| compound | system | functional | remark | result |
|---|---|---|---|---|
| the reaction HCl* + O* → OH* + Cl* on Ru(0001) precovered with 9.8 O per nm² | 1.02 nm² cell | harmonic transition-state theory on RPBE//rev-vdW-DF2 | - | log10 of the forward rate constant in s⁻¹ (200 °C, per site at unit coverages) 11.3; log10 of the forward rate constant in s⁻¹ (300 °C, per site at unit coverages) 11.6; log10 of the forward rate constant in s⁻¹ (400 °C, per site at unit coverages) 11.8; log10 of the backward rate constant in s⁻¹ (300 °C, per site at unit coverages) 7.6 |
| step HCOOH* → COOH* + H* on hfac-precovered Ir(111) (1.9 hfac/nm²) | 1.61 nm² cell, hfac: hexafluoroacetylacetonate | harmonic transition-state theory on optB88-vdW//rev-vdW-DF2 | the same calculation in rev-vdW-DF2 missed its lab check on clean surfaces' barriers | log10 of the forward rate constant in s⁻¹ (200 °C) 4.5; log10 of the forward rate constant in s⁻¹ (300 °C) 5.9; log10 of the forward rate constant in s⁻¹ (400 °C) 6.8; log10 of the backward rate constant in s⁻¹ (300 °C, per site at unit coverages) 2.6 |
| the reaction Zn(C2H5)2* → Zn(C2H5)* + C2H5* on Mo(110) precovered with 5.3 Br per nm² | 1.12 nm² cell | harmonic transition-state theory on rev-vdW-DF2 | this method missed its lab check on clean surfaces' barriers; the layer rearranges into a higher form than its reference, and a lower one may exist; may be too fast, as any rise to the separated fragments isn't counted | log10 of the forward rate constant in s⁻¹ (200 °C) 12.0; log10 of the forward rate constant in s⁻¹ (300 °C) 12.1; log10 of the forward rate constant in s⁻¹ (400 °C) 12.3; log10 of the reaction probability per collision from the gas (300 °C, if the layer doesn't block it) 0.0 |
| reaction Rh(CH$_2$CHCH$_2$)* + O* → Rh* + CH$_2$CH(CH$_2$)O* on Rh(100) | - | harmonic transition-state theory on r2SCAN+rVV10//rev-vdW-DF2 | the same calculation in rev-vdW-DF2 missed its lab check on barriers; the saddle is only one stage's, and another may be higher; DFT didn't follow the whole path | log10 of the forward rate constant in s⁻¹ (200 °C, per site at unit coverages) -7.7; log10 of the forward rate constant in s⁻¹ (300 °C, per site at unit coverages) -4.5; log10 of the forward rate constant in s⁻¹ (400 °C, per site at unit coverages) -2.2; log10 of the backward rate constant in s⁻¹ (300 °C, per site at unit coverages) 2.7 |
| elementary reaction AlH2(Cp)* → AlH$_2$* + (Cp)* at the Al/Ru-terminated (110) face of RuAl | - | harmonic transition-state theory on rev-vdW-DF2 | this method missed its lab check on barriers; an adsorbate's ring lies on the surface, and has nearly left its metal; only an estimate, as no saddle converged; further bonds break past the saddle | log10 of the forward rate constant in s⁻¹ (200 °C) 6.5; log10 of the forward rate constant in s⁻¹ (300 °C) 7.8; log10 of the forward rate constant in s⁻¹ (400 °C) 8.8 |
| CH$_3$CH$_2$CH$_2$CH$_2$* → CH$_3$CH$_2$CH$_2$CH* + H* on Co/Si-terminated CoSi$_2$(110) | - | harmonic transition-state theory on RPBE//rev-vdW-DF2 | the barrier may be too low, as DFT didn't follow the whole path | log10 of the forward rate constant in s⁻¹ (200 °C) 7.1; log10 of the forward rate constant in s⁻¹ (300 °C) 8.2; log10 of the forward rate constant in s⁻¹ (400 °C) 8.9; log10 of the backward rate constant in s⁻¹ (300 °C, per site at unit coverages) 8.8 |
| elementary step H$_2$* + I* → HI* + H* on HfN(100) with mixed Hf/N termination | - | harmonic transition-state theory on r2SCAN+rVV10//rev-vdW-DF2 | the same calculation in rev-vdW-DF2 missed its lab check on barriers; freeing the products takes more than this barrier; the path's real top is probably higher; only an estimate, as no saddle converged; a reactant or product has no intact minimum | log10 of the forward rate constant in s⁻¹ (200 °C, per site at unit coverages) -10.0; log10 of the forward rate constant in s⁻¹ (300 °C, per site at unit coverages) -6.2; log10 of the forward rate constant in s⁻¹ (400 °C, per site at unit coverages) -3.6 |